Calculated properties

We ran HSEsol on Ca2Ga2O5 [Ima2] (+2.4% uniaxial strain parallel to [010]) and found that its absorption edge at α = 10 μm⁻¹ is 5.412 eV, its reflectance at 589 nm is 9.027 %, its index of refraction n for 589 nm light is 1.859, its optical constant k at λ = 589 nm is 0.000, its index of refraction n for 193 nm light is 2.170 and its optical constant k at λ = 193 nm is 0.278.
We ran DFT (PBEsol) on BaZrF6 [Fm-3m] (-1.5% biaxial strain in the (110) plane) and found that its absorption edge at α = 10 μm⁻¹ is 7.466 eV, its reflectance at 589 nm is 3.247 %, its index of refraction n for 589 nm light is 1.440, its optical constant k at λ = 589 nm is 0.000, its index of refraction n for 193 nm light is 1.663 and its optical constant k at λ = 193 nm is 0.000.
When In4Ga3AlSb8 [P-4m2] is calculated with HSE06 hybrid DFT, the absorption edge at α = 10 μm⁻¹ is 1.775 eV, the reflectance at 589 nm is 40.61 %, the index of refraction n for 589 nm light is 4.322 and the optical constant k at λ = 193 nm is 2.517.
We ran TASK on As4SiS8 [F-43m] (at 4.5 GPa) and found that its absorption edge at α = 10 μm⁻¹ is 2.441 eV, its reflectance at 589 nm is 34.62 %, its index of refraction n for 589 nm light is 3.859, its optical constant k at λ = 589 nm is 0.001, its index of refraction n for 193 nm light is 1.524 and its optical constant k at λ = 193 nm is 2.280.
When SrCuSeF [P4/nmm] ((001) biaxial strain, ε = +1.5%) is calculated with PBEsol+D3(BJ), the absorption edge at α = 10 μm⁻¹ is 2.549 eV, the reflectance at 589 nm is 24.90 %, the index of refraction n for 589 nm light is 2.979, the optical constant k at λ = 589 nm is 0.185, the index of refraction n for 193 nm light is 2.735 and the optical constant k at λ = 193 nm is 1.895.
When KNaLiAu3P2 [R3m] is calculated with DFT (PBEsol), the absorption edge at α = 10 μm⁻¹ is 0.821 eV, the index of refraction n for 589 nm light is 3.019, the index of refraction n for 193 nm light is 1.288 and the optical constant k at λ = 193 nm is 1.388.
We ran r²SCAN+rVV10 on In2Al6Sb5As3 [P3m1] ((0001) biaxial strain, ε = -1.5%) and found that its absorption edge at α = 10 μm⁻¹ is 2.548 eV, its reflectance at 589 nm is 33.72 %, its index of refraction n for 589 nm light is 3.760, its optical constant k at λ = 589 nm is 0.181, its index of refraction n for 193 nm light is 1.086 and its optical constant k at λ = 193 nm is 2.417.
When β-BeO ((100) biaxial strain, ε = +3%) is calculated with SCAN, the absorption edge at α = 10 μm⁻¹ is 8.451 eV, the reflectance at 589 nm is 6.393 %, the index of refraction n for 589 nm light is 1.677, the optical constant k at λ = 589 nm is 0.000, the index of refraction n for 193 nm light is 1.817 and the optical constant k at λ = 193 nm is 0.000. Measurements on unstrained BeO (bromellite (wurtzite type), P63mc) find a refractive index of 1.719 (at 589 nm).
When Mg2AsN3 [Cmc2_1] is calculated with DD-r²SCANH, the absorption edge at α = 10 μm⁻¹ is 6.007 eV, the reflectance at 589 nm is 11.34 %, the index of refraction n for 589 nm light is 2.015, the optical constant k at λ = 589 nm is 0.000, the index of refraction n for 193 nm light is 2.703 and the optical constant k at λ = 193 nm is 0.296.
We ran r2SCAN meta-GGA on NaScW2O8 [P-3m1] and found that its absorption edge at α = 10 μm⁻¹ is 4.878 eV, its reflectance at 589 nm is 10.80 %, its index of refraction n for 589 nm light is 1.979, its optical constant k at λ = 589 nm is 0.000 and its index of refraction n for 193 nm light is 1.750.
We ran HSE06 hybrid DFT on MgGeAs2 [I-42d] and found that its absorption edge at α = 10 μm⁻¹ is 2.275 eV, its reflectance at 589 nm is 34.97 %, its index of refraction n for 589 nm light is 3.883, its optical constant k at λ = 589 nm is 0.199, its index of refraction n for 193 nm light is 1.626 and its optical constant k at λ = 193 nm is 2.382.
We ran DFT (PBEsol) on Ca3P2 [P63/mmc] and found that its absorption edge at α = 10 μm⁻¹ is 2.198 eV, its reflectance at 589 nm is 30.02 %, its index of refraction n for 589 nm light is 3.391, its optical constant k at λ = 589 nm is 0.320, its index of refraction n for 193 nm light is 1.260 and its optical constant k at λ = 193 nm is 1.672.
When InSbSSe2 [P3m1] (-1% uniaxial strain along [11-20]) is calculated with r²SCAN+D3(BJ), the absorption edge at α = 10 μm⁻¹ is 1.771 eV, the reflectance at 589 nm is 47.91 %, the index of refraction n for 589 nm light is 4.663, the optical constant k at λ = 589 nm is 1.933, the index of refraction n for 193 nm light is 1.061 and the optical constant k at λ = 193 nm is 1.658.
When Sb2S3 [R-3c] is calculated with r2SCAN meta-GGA, the absorption edge at α = 10 μm⁻¹ is 1.954 eV, the reflectance at 589 nm is 37.12 %, the index of refraction n for 589 nm light is 4.028, the optical constant k at λ = 589 nm is 0.586, the index of refraction n for 193 nm light is 1.224 and the optical constant k at λ = 193 nm is 1.546. In the lab, Sb2S3 (amorphous) shows a refractive index of 2.943 (at 800 nm, ellipsometry).
We ran HSE06 hybrid DFT on Al3BNP3 [Cm] ((010) biaxial strain, ε = +1%) and found that its absorption edge at α = 10 μm⁻¹ is 3.119 eV, its reflectance at 589 nm is 26.44 %, its index of refraction n for 589 nm light is 3.116, its optical constant k at λ = 589 nm is 0.064, its index of refraction n for 193 nm light is 2.519 and its optical constant k at λ = 193 nm is 2.729.
When pyrite-type GeN2 [Pa-3] (-1% uniaxial strain parallel to [111]) is calculated with r²SCANh, the absorption edge at α = 10 μm⁻¹ is 4.868 eV, the reflectance at 589 nm is 18.16 %, the index of refraction n for 589 nm light is 2.485, the optical constant k at λ = 589 nm is 0.000, the index of refraction n for 193 nm light is 3.202 and the optical constant k at λ = 193 nm is 0.508.